| compound | space group | method | result |
|---|---|---|---|
| PtNi3Si2 | P4mm | HSE06 hybrid DFT | density of states within about 0.4 eV of the Fermi energy 0.147 states/eV per atom |
| HfZr5Cu10 | I4/mmm | DFT (PBEsol) | V/N 15.3 Å^3/atom |